LiSe8 (C2/m, #12) / HSE06+D3(BJ) / energy of formation: -0.03 eV per atom
TaIrCu4 (F-43m, #216) / DFT (PBEsol) / energy of formation: -0.15 eV per atom
ZnPd2Al4 (Cmmm) / rev-vdW-DF2 / energy of formation: -0.47 eV per atom
AlScGa (P6_3/mmc, #194) / r2SCAN meta-GGA / energy of formation: -0.39 eV per atom
ZnPd2Cu (Fm-3m) / AM05 / energy of formation: -0.40 eV per atom
W2RuPt (I4/mmm, #139) / DFT-LDA / energy of formation: -0.18 eV per atom
TiSnS4 (I-4, #82) / r2SCAN+rVV10 (remark: doubtful: it includes the strain energy of another functional's geometry) / energy of formation: -0.88 eV per atom
Al4Sn (I4/m) / HSE06 hybrid DFT / energy of formation: 0.15 eV per atom